Computed values

Q: What does r2SCAN+rVV10 give for SiH2(NEt2)2 adsorbed on α-cristobalite SiO2(101) with 2.4 OSiMe3 and 2.4 OH per nm² (coverage 0.61 × 10¹⁴ cm⁻², molecular state) (remark: one of several forms of this termination)?
A: The slab deformation energy is 0.05 eV, the adsorbate distortion energy is 0.05 eV, the interaction energy of adsorbate and substrate frozen in their adsorbed geometries is -0.75 eV and the nonlocal dispersion contribution to the adsorption energy is -0.58 eV.

Task: estimate the r²SCAN result for aluminum impurity on a silicon site at a pure-edge Lomer dislocation in cubic Si [Fd-3m] (Burgers vector 1/2⟨110⟩, line along ⟨110⟩, glide plane (001), core structure: 5/7 ring, one defect per 15.4 Å of line) (remark: this method missed its lab check; the crystal between the cell's cores is strongly sheared).
Answer: binding energy to the dislocation (positive = attractive) at a Fermi level 0.21 eV above the VBM 0.99 eV and binding energy to the dislocation (positive = attractive) at a Fermi level 0.54 eV above the VBM 0.99 eV

Q: What does RPBE//rev-vdW-DF2 give for the reaction cyclo[C(C(C)(CH2))CCC(CH3)(O)CHCH]* + O* → cyclo[C(C(C)(CH))CCC(CH3)(O)CHCH]* + OH* on Ru(10-11) (remark: not checked against measurements)?
A: The Δ_rE for separately adsorbed species is 0.78 eV.

Q: What does r²SCAN give for amorphous Ru50Ta50 with one added Ta atom (optimized from starting points in the largest free-volume pockets, avg. over sites) (remark: this method missed its lab check; a learned potential made the glass; single hops understate the barrier to diffusion)?
A: The lowest hopping barrier (single jump) is 1.29 eV.

Q: What does HSE give for the point defect Re_Zr in monoclinic ZrO2 [P21/c] (remark: spin-orbit coupling matters here, and is left out; less sure for a partly filled d or f shell; the host's gap may be too narrow)?
A: The (-/0) charge transition level above the VBM is 4.65 eV and the (-/0) charge transition level below the CBM is 0.62 eV.

Q: What does LAK on r2SCAN geometries give for an O atom (bonded to 3 In and 1 Ga at 1.97 to 2.20 Å) in amorphous indium gallium zinc oxide with an atomic ratio of In:Ga:Zn = 10:1:1 (defect-free, melt-quenched sample 3) (remark: such values missed their lab check; a learned potential made the glass; the sign means little, as η is near 1)?
A: The NQCC C_Q for ¹⁷O is -1.40 MHz.

Task: estimate the optB88-vdW//r2SCAN+rVV10 result for the reaction [C2H3O2]* + Hf(NMe2)4 → NMe2* + [C2H3O2]Hf(NMe2)3 (Hf(NMe2)4 = tetrakis(dimethylamido)hafnium) at a full inhibitor layer of acetic acid (bound by AcOH + OH* → C2H3O2* + H2O; 3.4 per nm²), less one molecule per cell, on W native oxide, modeled as a-WO3 with 4.1 OH/nm² (1.46 nm² supercell) (remark: not checked against measurements; from a constrained structure, not a true saddle; may be too low, as electrons probably enter the slab's coarsely sampled conduction band; one patch of a glass that a learned potential made).
Answer: apparent barrier (transition state vs. separated reactants) -0.08 eV and E_a from the adsorbed state 1.62 eV

Task: estimate the DD-PBE0 on r2SCAN geometries result for one Li interstitial in porous carbon-doped oxide (SiCOH) with a methyl-to-Si ratio of 2/3 (q = +1, midgap Fermi level, mean over the most stable site in each supercell) (remark: not checked against measurements; the glass is a bond-switching model).
Answer: formation energy with μ_Li set to the energy of an isolated Li atom -3.68 eV

Task: estimate the r²SCAN result for the point defect Tc_Si in 4H-SiC (at the k site of Si, total magnetic moment 2 μ_B for q = +1 and 1 μ_B for q = 0) (remark: this method missed its lab check).
Answer: (0/+) charge transition level above the VBM 1.39 eV and (0/+) charge transition level below the CBM 1.22 eV

Task: estimate the r²SCAN result for the point defect Au_Ge in zinc-blende GeSi (remark: this charge state isn't settled).
Answer: minimum Au–Si interatomic distance in charge state +1 2.37 Å and displacement of Au from the lattice site in charge state +1 0.15 Å

Q: What does ωB97X-D3(BJ) give for gaseous RhO(OH)⁺ (doublet, cation of: hydroxooxorhodium)?
A: The energy of zero-point vibrations is 0.428 eV.

Q: What does r2SCAN+SOC give for hexagonal SrPt3Al2 [P6/mmm] (cell and coordinates from the r²SCAN meta-GGA)?
A: The ballistic conductance per unit area across the (0001) plane is 0.676 ×10¹⁵ S/m², the ballistic conductance per unit area across the (10-10) plane is 0.217 ×10¹⁵ S/m², the ballistic conductance per unit area across the (11-20) plane is 0.229 ×10¹⁵ S/m² and the ballistic conductance per unit area across the (10-11) plane is 0.566 ×10¹⁵ S/m².

Task: estimate the RPBE//rev-vdW-DF2 result for scission of surface-bound CCC into surface-bound C2 and a carbon adatom on the Si termination of Mo5Si3(110) (remark: the saddle has no imaginary mode on a rigid slab).
Answer: forward barrier E_a,fwd, referenced to the adsorbed reactant 2.03 eV

Task: estimate the PBEsol on HSE06 geometries result for the point defect Rh_Ga in monoclinic InGaZnO4 [P2/m] (Ga and Zn ordered in rows, charge +1, spin 1/2, about Cs symmetry, nucleus: O with 1 Rh at 1.86 Å and 2 Zn at 2.06 Å, 1.86 Å from the atom with the most spin).
Answer: isotropic hyperfine parameter a for ¹⁷O -6.69 MHz, anisotropic ¹⁷O hyperfine coupling constant b (A∥ = a + 2b) -21.9 MHz, oxygen-17 quadrupole coupling constant (QCC) -8.09 MHz and net spin within the atom's Voronoi cell 0.127 electrons

Q: What does r²SCAN give for one added water molecule (whole or as two hydroxyls) in amorphous In-Ga-Zn oxide (In:Ga:Zn = 5:1:6) (at a site beside a void where it rests at charge 0 as two hydroxyls, with O bonded to Zn at 1.99 Å, In at 2.30 Å, In at 2.47 Å, and O bonded to Zn at 2.01 Å, Zn at 2.03 Å, In at 2.16 Å, Fermi level at the conduction band minimum, against water vapour) (remark: a learned potential made the glass; not checked against measurements, and a related check on crystals missed; without dispersion; one site in one model)?
A: The E^f (q = 0) is -1.20 eV.

Q: What does harmonic transition-state theory on rev-vdW-DF2 give for the reaction NH2* + O* → NH* + OH* on Ru/Si-terminated CsCl-type RuSi(110) (remark: this method missed its lab check on barriers; a lower minimum lies just before the saddle)?
A: The log10 of the forward rate constant in site⁻¹ s⁻¹ at 200 °C and unit coverages is 6.8, the log10 of the forward rate constant in site⁻¹ s⁻¹ at 300 °C and unit coverages is 7.9 and the log10 of the forward rate constant in site⁻¹ s⁻¹ at 400 °C and unit coverages is 8.6.

Q: What does HSE06 ΔSCF on r2SCAN+rVV10 geometries give for an Al atom (in C2H6Al; bonded to 2 C, and to 2 O of the surface) of reacted AlMe3 (split into C2H6Al (on Hf and O) and CH3 (on Hf)) on pristine monoclinic HfO2(001) (coverage = 0.95/nm2) (remark: not checked against measurements; the surface is metastable, as it has a lower form; other products may be lower)?
A: The ΔBE(Al 2p3/2) vs. Al bonded to 3 C in AlMe3(g) is -0.52 eV.

Task: estimate the rev-vdW-DF2//r2SCAN+rVV10 result for the etch step *AlF3 + HCl(g) → *AlF3-Cl + H (on 1 O) (HCl splitting its H-Cl bond) on fluorinated α-Al2O3(0001), with 15.3 bridging F per nm² (1.37 nm² surface cell) (remark: not checked against measurements).
Answer: adsorption energy before reaction (negative if bound) -0.13 eV

Q: What does RPBE//rev-vdW-DF2 give for the reaction TiCpCl* → Ti(Cp)* + Cl* on Si-terminated C54-TiSi2(111)?
A: The forward barrier E_a,fwd, referenced to the adsorbed reactant is 0.21 eV.

Q: What does r2SCAN-D4/SMD//B3LYP-D4 give for the aqueous-phase oxidation of Ge(SiH3)(OH)2-SiH3 (a cluster representing SiGe) at the Ge-Si bond by the HO2⁻ ion (multistep oxidation in 1 M etchant with 2 extra explicit solvent waters) (remark: this method missed its lab check; the change with temperature is unreliable; another path, with a much lower barrier, may be taken instead; ωB97M-V's barriers for Ge and SiGe are far above those from measured etch rates)?
A: The log₁₀(k_TST/s⁻¹) per bond (80 °C, [etchant] = 1 M) is 6.7.

Task: estimate the rev-vdW-DF2 result for adsorbed Al(CH3)I2 on Mo(110) (remark: this method missed its lab check; a bond is so stretched that an adsorbate may be little more than its pieces; a pose with a barely broken bond is lower; some starts fell apart, so it may be short-lived).
Answer: adsorbate binding energy (negative = attractive) -4.16 eV and formation energy relative to Al(s), CH4(g), HI(g) and H2(g) -5.46 eV

Q: What does r²SCAN give for hexagonal wurtzite AlN containing scandium on 50% of cation sites, arranged as whole columns along [0001] (unstrained Al24Sc24N48 supercell)?
A: The κ_⊥ (static, perpendicular to c, fixed strain) is 10.25 and the ε_33^S (static) is 15.84.

Q: What does ωB97X-D3(BJ) give for gaseous AlH3(NHMe2)⁺ (doublet, cation of: (dimethylamine)trihydridoaluminium)?
A: The energy of zero-point vibrations is 3.117 eV.

Task: estimate the ωB97M-V/C-PCM//B3LYP-D4 result for the aqueous cleavage of the Si-Si bond of Si(SiH3)F2-SiH3 (a cluster model of silicon) by HF (2 further explicit waters, etchant at 1 mol/L, associative path) (remark: this method missed its lab check; the change with temperature is unreliable).
Answer: log₁₀(k_TST/s⁻¹) per bond (80 °C, [etchant] = 1 M) -4.5